At the DFT-r2SCAN level, BiLaPd₂ (Pmmn) shows a Fermi-level DOS including spin-orbit effects of 0.22 per eV per atom.
According to r²SCAN+U, B₃Ba₃CrO₉ (R3̄) has a minimum boron–oxygen bond distance d_min of 1.37 Å, a minimum chromium–oxygen bond distance d_min of 2.00 Å and a minimum barium–oxygen bond distance d_min of 2.71 Å.
At the DFT-r2SCAN level, AlBa₂Si (P2₁/m) shows a N(E_F) of 0.40 per eV per atom.
At the DFT-r2SCAN level, Al₂Zn (I4/mmm) shows an ε″ (interband, 3 eV) of 9.0 and an ε″ (interband, 5 eV) of 1.4.
At the r²SCAN+rVV10 level, Sr2CdUS5 (Cmc21) shows an average volume of strontium atoms by Bader partitioning of 19.0 Å3, an average volume of cadmium atoms by Bader partitioning of 18.4 Å3, an average volume of uranium atoms by Bader partitioning of 19.6 Å3 and an average volume of sulfur atoms by Bader partitioning of 29.0 Å3.
At the DFT-r2SCAN level, In₅La₆Zn (Cmmm) shows a CIE L* of 82, a CIELAB a* of -5, a CIELAB yellow-blue coordinate b* of 2 and a CIELAB chroma of 5.
According to DFT-r2SCAN, Pd₄PtSb₂ (P4/mmm) has a mean net atomic charge of Pd from Bader analysis of -0.19 e, a mean net atomic charge of Pt from Bader analysis of -0.55 e and a mean net atomic charge of Sb from Bader analysis of 0.65 e.
At the DFT-r2SCAN level, zircon-type samarium arsenate shows an EFG V_zz (As) of -3.60 ×10²¹ V/m², an arsenic electric field gradient (EFG) asymmetry parameter of 0.00, an As quadrupolar coupling constant C_Q (absolute value) of 27.1 MHz, a highest nuclear quadrupole resonance frequency of arsenic of 13.5 MHz, an EFG V_zz (O) of 12.7 ×10²¹ V/m² and an oxygen electric field gradient (EFG) asymmetry parameter of 0.07.
At the DFT-HSE06 level, C₂₄H₃₈N₂O₄ (P1̄) shows a calculated bandgap of 3.87 eV.
According to DFT-r2SCAN, Al₄Ge₄La₃ (C2/m) has a CIE L* of 77, a CIELAB a* of 4, a CIELAB yellow-blue coordinate b* of 0.00 and a CIELAB chroma of 4.
At the r²SCAN+U level, B₇BrMn₃O₁₃ (F4̄3c) shows a Br quadrupolar coupling constant C_Q (absolute value) of 0.386 MHz and a highest nuclear quadrupole resonance frequency of bromine of 0.193 MHz.
According to r²SCAN+rVV10, Ac₂P₆Sr₃U (C2/m) has a hole mass along the a-axis of 1.1 m_e, a m*_h,b of 1.6 m_e and a m_h* (⊥ ab plane) of 2.7 m_e.
At the DFT-r2SCAN level, magnesium metaphosphate (C2/c) shows a mean net atomic charge of Mg from Bader analysis of 1.79 e, a mean net atomic charge of P from Bader analysis of 3.90 e and a mean net atomic charge of O from Bader analysis of -1.60 e.
At the DFT-r2SCAN level, AgNiSn₂ (P3̄m1) shows a N_3d(E_F) of Ni in states/(eV·Ni atom) of 0.43, a N_4d(E_F) of Ag in states/(eV·Ag atom) of 0.071, a N_5s(E_F) of Sn in states/(eV·Sn atom) of 0.061 and a N_5p(E_F) of Sn in states/(eV·Sn atom) of 0.40.
According to DFT-r2SCAN, IrLa₆Pt₂Rh (R3) has a minimum lanthanum–iridium bond distance d_min of 2.90 Å, a minimum lanthanum–rhodium bond distance d_min of 2.91 Å and a minimum lanthanum–platinum bond distance d_min of 2.97 Å.
According to r²SCAN+rVV10, As₃GeKNa₄ (Pnma) has an elastic modulus c11 of 56.3 GPa, an elastic modulus c12 of 13.1 GPa, an elastic modulus c13 of 18.9 GPa, an elastic modulus c22 of 46.3 GPa, an elastic modulus c23 of 15.1 GPa and an elastic modulus c33 of 50.4 GPa.
At the DFT-r2SCAN level, Fe₆GeTi (P4/mmm) shows a mean net atomic charge of Ti from Bader analysis of 1.26 e, a mean net atomic charge of Fe from Bader analysis of -0.14 e and a mean net atomic charge of Ge from Bader analysis of -0.43 e.
At the DFT-r2SCAN level, Y2Au2In3 (C2/m) shows a reflectivity (450 nm) of 53 %, a reflectivity (550 nm) of 58 %, a reflectivity (633 nm) of 61 % and a reflectivity (650 nm) of 61 %.
According to r²SCAN + spin-orbit coupling, CdSb2O4 (C2/m) has a valence-band spin-splitting energy of 0.00 meV, a spin-splitting parameter α of the valence band of 0.00 eV Å, a magnitude of the conduction-band spin splitting of 0.00 meV and a CB spin-splitting coefficient α of 0.00 eV Å.
According to DFT-r2SCAN, Zr6CuSe2 (P-62m) has an ε″ (interband, 3 eV) of 15 and an ε″ (interband, 5 eV) of 8.7.
At the DFT-r2SCAN level, AgF₅Tc (C2/c) shows an avg. spin mag. moment per Tc (own + induced) of 3 μ_B.
At the DFT-r2SCAN level, Al₃Sc₃Zn (Imm2) shows an elastic modulus c11 of 115 GPa, an elastic modulus c12 of 51.9 GPa, an elastic modulus c13 of 46.1 GPa, an elastic modulus c22 of 181 GPa, an elastic modulus c23 of 41.9 GPa and an elastic modulus c33 of 182 GPa.
According to DFT-r2SCAN, TaV₂W₃ (P4/mmm) has a CIE L* of 79, a CIELAB a* of 1, a CIELAB yellow-blue coordinate b* of 1 and a CIELAB chroma of 1.
According to r²SCAN+rVV10, BiFrKNa (P3̄m1) has a calculated bandgap of 0.25 eV.